Computed values

rhombohedral InAl4P3Sb2(11-20) slab (space group R3m), 4.1 Å thick by SOGGA → E_vac − E_VBM 5.47 eV